Simulation summary

Compound, Case, Method, Remark, Result
amorphous Ga-Zn-O with Ga:Zn = 1:5, "O atom (bonded to 1 Ga and 3 Zn; 3.42 Å from the defect) at an O vacancy holding one H (charge +1; as H on metal; the missing O was bonded to 2 Ga and 1 Zn; nearest metals Ga at 1.7 Å, Zn at 1.8 Å, Ga at 3.0 Å, Zn at 3.5 Å and Zn at 3.5 Å)", r²SCAN, "not checked against measurements; a learned potential made the glass; includes a lasting rearrangement of the glass; without the cell's charged background, about 0.2 eV higher per unit of positive charge; with the core hole its sign may differ", "initial-state O 1s core-level binding energy shift relative to the O average in the defect-free film 0.35 eV; O 1s binding energy shift in the initial-state approximation, relative to the same atom without the defect 0.11 eV"
wurtzite GaN, "aluminum-nitrogen pair (Al_Ga–N_i), charge +2, spin 1/2, about C1 symmetry, nucleus: Ga with 4 N at 1.89 to 2.06 Å, 2.84 Å from the atom with the most spin", HSE, the isotropic part lacks core polarization, gallium-69 hyperfine parameter along the principal axis of weakest coupling 40.0 MHz; intermediate-magnitude principal value of the ⁶⁹Ga hyperfine tensor 40.8 MHz; largest-magnitude principal value of the ⁶⁹Ga hyperfine tensor 112 MHz
the reaction Ti(CH3CH(CH3)O)(CH3C(CH3)O)* → Ti(CH3CH(CH3)O)* + CH3C(CH3)O* on Al-terminated Al3Ti(110), -, harmonic transition-state theory on r²SCAN+rVV10//rev-vdW-DF2, the same calculation in rev-vdW-DF2 missed its lab check on barriers; may include the slab's own magnetism; the program warned about an electronic state; the saddle has no imaginary mode on a rigid slab, log₁₀ of the forward rate constant k_f (s⁻¹) at 200 °C -1.9; log₁₀ of the forward rate constant k_f (s⁻¹) at 300 °C 0.7; log₁₀ of the forward rate constant k_f (s⁻¹) at 400 °C 2.5
Mo adatom on a free-standing 1T-PtSe2 monolayer containing a single top-layer Se vacancy, where it lands from below, r²SCAN+rVV10, the spin state depends on the k-mesh, Hirshfeld magnetic moment of Mo 3.90 μ_B; N↑ − N↓ 6 μ_B
a-Al2O3 slab with 7.2 surface OH per nm², "bis(tert-butylimido)bis(dimethylamido)molybdenum adsorbed on a full inhibitor layer of acetylacetone (enol) (bound by Hacac + OH* → C5H7O2* + H2O; 3.6 per nm²), less one molecule per cell,, 1.11 nm² cell", r²SCAN+rVV10, crowded by its periodic images; one patch of a glass that a learned potential made; the slab has a lower form, d_min(H_mol–H_surf) 2.00 angstrom; precursor Mo height above the top non-hydrogen atom of the undisturbed layer 0.8 angstrom; Bader charge of the adsorbate 0.02 e
HF on an initially clean (100) surface of Si0.5Ge0.5 with tilted (buckled) dimers in a p(2×2) arrangement, "coverage 0.82 per nm², intact", r²SCAN+rVV10, this method missed its lab check; one random arrangement of the alloy, "adsorption energy, negative when adsorption is favourable -0.35 eV"
"atomic S adsorbed on bare Si(100), with buckled dimers (p(2×2))", coverage 0.85 per nm², rev-vdW-DF2//r²SCAN+rVV10, the same calculation in r2SCAN+rVV10 missed its lab check, "adsorption energy, negative when adsorption is favourable -4.81 eV"
amorphous indium gallium zinc oxide with an atomic ratio of In:Ga:Zn = 1:1:4, "Zn atom (neighbours O at 1.92, 2.04, 2.08 and 2.11 Å; nearest metal Zn at 2.76 Å; 1.85 Å from the defect) at an O vacancy (charge +1; the missing O was bonded to 4 Zn; nearest metals Zn at 1.8 Å, Zn at 1.9 Å, Zn at 2.0 Å, Zn at 3.0 Å and Zn at 3.3 Å)", HSE06 on r²SCAN geometries, a learned potential made the glass; it may ionize in a larger cell; this form is never the stable one in HSE06, local s spin magnetization inside the PAW sphere 0.008 electrons; p-electron spin moment of the atom within its PAW sphere 0.009 electrons; d contribution to the atomic spin moment inside the PAW sphere 0.009 electrons